formula	space group	functional	imaginary part of the dielectric constant due to interband transitions at 3 eV	imaginary part of the dielectric constant due to interband transitions at 5 eV
Ti3Rh2Zn	P4/mmm	r2SCAN	15	11
Ba2 Ge4 Pd1 Zn3	P-4m2, No. 115	r2SCAN	12	7.5
Ba2 Pt1	P4_2/mnm, No. 136	r2SCAN	3.9	4.2
Pt7 Si2 Zr1	I4/mmm, No. 139	r2SCAN	18	11